formula	symmetry	case	method	result
monoclinic V₁₁CoB₈	P2/m	-	PBE	lattice constant a 5.692 Å; lattice constant b 3.026 Å; lattice constant c 11.37 Å; β of the conventional cell 90.00 °
orthorhombic ordered Hf₀.₂Ti₀.₈N	Immm	shear strain of +1.2% between the [010] and [001] directions	PBE	calculated band gap 0.00 eV
tetragonal Li₂Co₃Ni₃C₂	P-4m2	-	PET-OMat-S (machine-learned potential)	elastic constant C44 53.37 GPa
Sn2SiGeO8	I-4	-	HSE06@PBE	calculated band gap 3.39 eV